Computed values

crystal; symmetry; case; method; remark; result
tetragonal Pd5AlI2; #139; relaxed using the r2SCAN functional; r²SCAN; without dispersion, so weakly bound layers or chains may lie too far apart; "ballistic conductance per area (across the (001) plane) 0.0634 ×10¹⁵ S/m²; ballistic conductance per area (across the (100) plane) 0.190 ×10¹⁵ S/m²; ballistic conductance per area (across the (110) plane) 0.237 ×10¹⁵ S/m²; ballistic conductance per area (across the (101) plane) 0.187 ×10¹⁵ S/m²; ballistic conductance per area (across the (111) plane) 0.234 ×10¹⁵ S/m²"
amorphous In-Ga-Zn oxide (In:Ga:Zn = 1:4:1); -; "Ga atom (neighbours O at 1.89, 1.94, 1.94 and 2.20 Å; H at 1.57 Å; nearest metal Ga at 2.86 Å; 1.57 Å from the defect) at an O vacancy holding two H (charge 0; as two H on metals; the missing O was bonded to 1 In and 2 Ga; nearest metals Ga at 2.1 Å, Ga at 2.4 Å, In at 2.5 Å, Ga at 2.9 Å and Ga at 3.3 Å)"; LAK ΔSCF on r²SCAN geometries; "not checked against measurements; a learned potential made the glass"; core-level Ga 2p binding-energy shift (relative to its element's mean in the defect-free film) -0.10 eV
a-SiO2 (4.1 OH/nm²); -; "reaction O-[C5H13O2Si]* + Mo(NtBu)2(NMe2)2 → O-Mo(NtBu)2(NMe2)* + [C5H13O2Si]NMe2 (Mo(NtBu)2(NMe2)2 = bis(tert-butylimido)bis(dimethylamido)molybdenum) at a full inhibitor layer of trimethoxy(propyl)silane (bound by Si(nPr)(OMe)3 + H* → SiC5H13O2* + CH4O; 2.8 per nm²), less one molecule per cell,, surface cell area 1.45 nm²"; r²SCAN+rVV10; "an unconfirmed saddle; one patch of a glass that a learned potential made; the slab has a lower form"; "Bader charge of the reacting O atom at the transition state -1.58 e; Bader charge of the reacting Si atom at the transition state 3.19 e; Bader charge of the reacting Mo atom at the transition state 2.27 e; Bader charge of the reacting N atom at the transition state -1.42 e"
H2O2 adsorbed on bare Mo(110); -; coverage 0.89 per nm², reacted: split into 2 × OH (on Mo), 1 O-O bond opened; rev-vdW-DF2; -; shortest bond from adsorbate O to surface Mo 2.14 Å
the fourth transition state in the aqueous cleavage of the Ti-O bond of Ti(OH)3-OTi(OH)3 (a cluster model of TiO2) by HO2⁻ (keeping its O-O bond); -; "3 further explicit waters, etchant at 1 mol/L, a path on which the metal first binds the new group; at this point: H transfer"; B3LYP-D4/C-PCM; -; "Ti-O distance (bond to the leaving group) 1.939 Å; magnitude of the imaginary frequency 532 cm-1"
reaction Ru(acac)2(CO)* → Ru(acac)2* + CO* on Ru/Si-terminated CsCl-type RuSi(110); -; acac: acetylacetonate; rev-vdW-DF2; this method puts whole depositions too far uphill; reaction energy (each species adsorbed separately) -0.23 eV
Zn on Al's site near the interface of amorphous Al2O3 on amorphous InGaZn4O7; -; 0.9 Å into the amorphous Al2O3 from interface 1, at a site bonded to 4 O; HISS; "one site in one model; the same calculation in HSE06 missed its lab check"; transition level above valence band of amorphous InGaZn4O7 (0/-1) 1.12 eV
Sb substituting for one Mo atom at a depth of 0.6 Å in Si-terminated Mo3Si(110); -; Sb moves off-site on relaxation; RPBE on rescaled rev-vdW-DF2 geometries; the same calculation in rev-vdW-DF2 missed its lab check on pure metals; "substitution energy (Sb taken from gaseous SbH3 minus 3/2 H2, Mo returned to solid Mo) -0.41 eV; segregation energy (from the like site 4.1 Å deep, negative if this site is favored) -2.41 eV"
a-Al2O3 (7.2 OH/nm²); -; "reaction O-H* + MoF6 → O-MoF5* + HF at a full inhibitor layer of (dimethylamino)trimethylsilane (bound by SiMe3(NMe2) + H* → SiC3H9* + C2H7N; 2.7 per nm²), less one molecule per cell,, 1.11 nm² slab cell, gas phase at 10 Pa"; transition-state theory on rev-vdW-DF2//r²SCAN+rVV10; "not checked against measurements; one patch of a glass that a learned potential made; the slab has a lower form; with estimated vibrations"; "Arrhenius activation energy of the reaction from the adsorbed state (400 °C) 0.64 eV; log10 of the rate constant of the reaction from the adsorbed state in s⁻¹ (400 °C) 8.5; log10 of the reverse rate constant in s⁻¹ (400 °C) 4.3; log10 of the reaction probability per collision (400 °C) -4.3"
near-interfacial V_O defect containing 2 added Cl atoms, a-Al2O3 on a-InGaZnO4; -; a-Al2O3 side of interface 1, d = 0.6 Å; HSE; "one site in one model; the glass itself may hold the carrier; this method missed its lab check"; transition level above valence band of amorphous InGaZnO4 (+2/0) 0.95 eV
the gas-phase dissociative electron attachment e⁻ + MoBr → Mo + Br⁻; -; -; B2GP-PLYP-D3(BJ)//ωB97X-D3(BJ); not checked against measurements; thermochemical threshold energy at 0 K 0.08 eV
a-In-Zn-O (cation ratio In:Zn = 1:3); -; "O atom (bonded to 1 In and 4 Zn; to 1 In and 3 Zn without the defect; 3.38 Å from the defect) at an O vacancy holding one H (charge -1; as H on metal; the missing O was bonded to 1 In and 3 Zn; nearest metals Zn at 1.9 Å, Zn at 2.0 Å, Zn at 2.1 Å, In at 2.1 Å and Zn at 3.0 Å)"; r²SCAN; "such values missed their lab check; a learned potential made the glass; it may ionize in a larger cell; metals trap two of the electrons, and in HSE06 such forms are almost never as stable as charge +1"; "quadrupole coupling C_Q of ¹⁷O -1.85 MHz; field-gradient asymmetry η 0.69"